Simulation summary

AgCuV2O4 (P-6m2) | optB88-vdW | net spin moment: 0.1 μ_B/atom
Bi2OS2 (P4/nmm), -1.5% biaxial strain in the (110) plane | HSE06+D3 (remark: without LO-TO splitting) | highest-frequency Γ mode without LO–TO splitting: 504 cm^-1